DFT results

tetragonal (P42/nmc) ZrO2 with Y on 6.25% of the cation sites and compensating vacancies on 1.56% of the O sites, stress-free, one quasi-random Zr30Y2O63 cell by r2SCAN meta-GGA => mean optical permittivity 5.01
amorphous Al2O3 with 7.2 OH per nm², surface O atom (bonded to H and Al, and to Mg of the adsorbate; 0.2 Å below the adsorbate-free surface's top heavy atom) beside intact adsorbed MgCp2, coverage 0.90 per nm² by PBEsol ΔSCF on r²SCAN+rVV10 geometries (remark: its lab check passed, but had no case like this; one small patch, and a learned potential made the glass; the surface is metastable, as it has a lower form; partly dissociated, with a bond stretched by over 18%; a bond of the surface opens) => core-level O 1s binding energy (from the vacuum level of the adsorbate-free surface, calibrated to one measured line) 536.77 eV, core-level O 1s binding-energy shift (relative to the substrate's own line) 0.73 eV
wurtzite AlN doped with B (8.33% of all cation sites), with the dopants restricted to alternating c-planes, unstrained single-domain Al$_{44}$B$_4$N$_{48}$ supercell by r²SCAN+rVV10 => clamped-ion piezoelectric constant e33 -0.44 C/m², internal-strain part of the piezoelectric constant e33 1.90 C/m², clamped-ion elastic constant C33 496 GPa
rock-salt MgO with 1 Be for Mg in 16 formula units, (001) film clamped to the lattice of VN, space group Cm, pseudocubic axes a ≤ b, single domain at 0 K and fixed strain by r²SCAN+rVV10 with PBEsol's Born charges and ε∞ (remark: this method missed its lab check; r2SCAN+rVV10 misses the rise in permittivity seen in real (Be,Mg)O films) => mean static permittivity 9.95, static permittivity normal to the film 11.7, static permittivity along a 9.07, static permittivity along b 9.07, static permittivity along c 11.7
gas-phase dissociative electron attachment e⁻ + SnF4(NHMe2) → SnF3(NHMe2) + F⁻ by r²SCAN-D4//ωB97X-D3(BJ) (remark: not checked against measurements) => thermochemical threshold energy at 0 K 1.48 eV
Si$_{0.5}$Ge$_{0.5}$(100)-(2×1) surface, each dimer atom capped by one H, etch step (*Ge)2(*GeH)SiF + HF(g) → (*Ge)2SiF2 + *GeH2 (HF breaking the Si-Ge dimer bond), initial Si site coordination: 1 F at 1.61 Å + 3 Ge at 2.38/2.39/2.45 Å, A$_{cell}$ = 1.22 nm² by HSE06-D3(BJ)//r²SCAN+rVV10 (remark: r2SCAN+rVV10 missed its lab check on barriers; one random arrangement of the alloy) => activation barrier (from the adsorbed state) 1.42 eV, transition-state energy (relative to the separated reactants) 1.15 eV, reverse barrier 2.43 eV
gaseous WS2⁺, doublet, cation of: tungsten disulfide by ωB97X-D3(BJ) => W-S distance (center to ligand) 2.057 Å, S-W-S angle 105 degrees
mixed H/F-terminated Si(110), made from the one-H-per-top-Si-atom surface by replacing 4.8 H per nm² with F, 1.25 nm² slab cell by r²SCAN+rVV10 => mean Bader charge (added F bonded to 1 Si) -0.88 e, mean F-Si bond length (added F bonded to 1 Si) 1.615 Å
nitrogen substituted on the oxygen site at the 180° domain wall on (010) in ferroelectric Pca2_1 HfO$_2$, -1 charge state, 4-coordinated O site, defect position (0.25, 0.25, 0.25) in the nonpolar parent cell, 1 defect/53 Å² of wall, tetragonal mode changing sign across the wall with polar layers in register, local Pbca structure by r²SCAN+rVV10 => shortest bond of N (at its best place at the wall) 2.08 Å, Bader charge of N (at its best place at the wall) -1.73 e, shortest bond of N (in its preferred domain) 2.08 Å, Bader charge of N (in its preferred domain) -1.73 e
atomic Cl adsorbed on bare anatase TiO2(001), adsorbate loading of 0.78 per nm² by RPBE-D3//r²SCAN+rVV10 (remark: not checked against measurements; the real surface's reconstruction is left out; a bond of the surface opens) => adsorption energy (negative if bound) -1.33 eV, adsorption energy (against half a free Cl2 molecule) -0.03 eV
HfO$_2$ in the tetragonal P42/nmc structure with Al replacing 12.5% of the cations, charge-balanced by vacancies on 3.12% of the O sites, +2% biaxial strain relative to the polar phase's (111) plane, lowest-energy orientation for this phase, one Hf$_{28}$Al$_4$O$_{62}$ SQS cell by r2SCAN meta-GGA (remark: not checked against measurements; the tetragonal cell is distorted, and is tetragonal only on average) => shortest edge of the pseudocubic cell 5.066 Å, middle edge of the pseudocubic cell 5.068 Å, longest edge of the pseudocubic cell 5.254 Å
graphite(0001) surface, one impact of a neutral 36 eV Ar atom, θ = 0° from the surface normal, impact parameters b$_1$ = 0.08 Å and b$_2$ = 1.36 Å (both top-layer C), T$_{slab}$ = 0 K, depth = 0 at the topmost host atom, negative above by r²SCAN molecular dynamics (remark: one trajectory, not a mean) => distance from the projectile to its nearest atom (at 1 fs) 3.42 Å, distance from the projectile to its nearest atom (at 5.9 fs) 2.77 Å, distance from the projectile to its nearest atom (at 10.9 fs) 2.14 Å, distance from the projectile to its nearest atom (at 16.2 fs) 1.59 Å, distance from the projectile to its nearest atom (at 21.7 fs) 1.37 Å, distance from the projectile to its nearest atom (at 24.6 fs) 1.47 Å
O vacancy near the amorphous SiO$_2$/amorphous InGaZnO$_4$ interface, distance to interface 2 = 0.1 Å, in a-SiO$_2$, nearest neighbors 2 × In, 1 × Si by r2SCAN meta-GGA (remark: one site in one model; a nearby site is lower; a lower state of another sort isn't counted; the same calculation in HSE06 missed its lab check) => effective correlation energy U (charge +1) -1.08 eV
reaction Mo((CH3)3CN)2(N(CH3)2)2* → Mo((CH3)3CN)2(N(CH3)2)* + N(CH3)2* on Mo(110) precovered with 9.1 NH per nm², slab cell with a surface area of 1.75 nm² by harmonic transition-state theory on r²SCAN+rVV10//rev-vdW-DF2 (remark: the same calculation in rev-vdW-DF2 missed its lab check on clean surfaces' barriers; the layer rearranges into a higher form than its reference, and a lower one may exist; may be too fast, as any rise to the separated fragments isn't counted) => log10 of the reaction probability per collision from the gas (300 °C, if the layer doesn't block it) -6.3
Si–O bond-breaking reaction of the H$_2$F$_3$⁻ anion with the silylated oxide or low-κ film model cluster Si(CH$_3$)$_3$-OSi(OH)$_3$ in water, 1 M etchant, +3 explicit H2O, direct reaction, no adduct formed by ωB97M-V/C-PCM//B3LYP-D4 (remark: this method missed its lab check; the change with temperature is unreliable) => log10 of the Eyring rate per bond in s⁻¹ (80 °C, 1 mol/L of etchant) -1.6
polar orthorhombic (Pca21) HfO$_2$ with Ca on 3.12% of the cation sites and compensating vacancies on 1.56% of the O sites, (111) film, +1% biaxial strain, Hf$_{31}$CaO$_{63}$ SQS cell, homogeneous polarization switching via the tetragonal phase by DFT (PBEsol) (remark: the same calculation in r2SCAN+rVV10 missed its lab check; the tetragonal structure is no minimum here, so the path may pass by others; real films switch at far lower fields) => intrinsic coercive field from the path's steepest slope (forward) 14.3 MV/cm, intrinsic coercive field from the path's steepest slope (backward) 11.4 MV/cm